Simulation summary

Formula, Space group, System, Method, Electron affinity [eV]
F6 Li1 Rb1 Sn1, "P312, #149", "(11-20) facet, 10.8 Å thick", DFT (PBEsol), 4.38